- tetragonal CaCu6As2 (P4/mmm), +3.38% shear strain between [110] and [001]: r2SCAN theoretical E_g 0.00 eV